Computed values

Crystal, Symmetry, Functional, Result
Mg2TaAl5, I4/mmm, r²SCAN, mean Bader basin volume (Mg) 6.6 Å³; mean Bader basin volume (Ta) 23.5 Å³; mean Bader basin volume (Al) 19.9 Å³
Y7IrSe5, Cmc21, r2SCAN+rVV10, states at the Fermi level per eV per atom of its element (Y 4d) 0.56; states at the Fermi level per eV per atom of its element (Ir 5d) 0.21; states at the Fermi level per eV per atom of its element (Se 4p) 0.069
K3HgF6, P21/c, r2SCAN shifted to the HSE06 gap, refractive index at 589 nm (along b) 1.52; refractive index at 589 nm (perpendicular to the bc plane) 1.60; refractive index at 589 nm (along c) 1.67
Rb3(B12H12)At, R-3m, r2SCAN shifted to the HSE06 gap, refractive index at long wavelengths 1.79; electronic permittivity 3.19; refractive index at 589 nm 1.82; birefringence at long wavelengths 0.009; birefringence at 589 nm 0.011; Abbe number 35
K3Cu3Nb2S8, C2/c, r2SCAN+rVV10, energy above hull 0.0 meV/atom; cohesive energy 4.44 eV/atom; density 3.20 g/cm³
Rh5IrS8, F-43m, r²SCAN, plasma frequency 3.03 eV; rms Fermi velocity 3.72 ×10⁵ m/s; resistivity times mean free path 22.1 ×10⁻¹⁶ Ω m²
Sr2PtCu2, Immm, r²SCAN, field gradient Vzz (Sr) -4.13 ×10²¹ V/m²; field gradient's asymmetry (Sr) 0.03; quadrupole coupling size (Sr) 30.4 MHz; highest NQR line (Sr) 5.07 MHz; field gradient Vzz (Cu) 7.13 ×10²¹ V/m²; field gradient's asymmetry (Cu) 0.12
Cs2CeIn2As4, C2/m, r2SCAN+rVV10, theoretical band gap 0.63 eV
NbRhGa, P-6m2, r²SCAN, "electrons per atom (filled shells, Nb 4d) 4.2; band centre from the Fermi level (filled shells, Nb 4d) -2.37 eV; electrons per atom (filled shells, Rh 4d) 8.2; band centre from the Fermi level (filled shells, Rh 4d) -2.89 eV; electrons per atom (filled shells, Ga 4s) 1.1; band centre from the Fermi level (filled shells, Ga 4s) -7.06 eV"
Y2ScRh5Si2, P4/mbm, r²SCAN, permittivity at 633 nm (ε1) 0.88; permittivity at 633 nm (ε2) 11
ZrNb2Co9, R-3m, r²SCAN, volume 12.8 Å³ per atom
NaFeNbS3, P21/m, r²SCAN, formation energy -1.12 eV per atom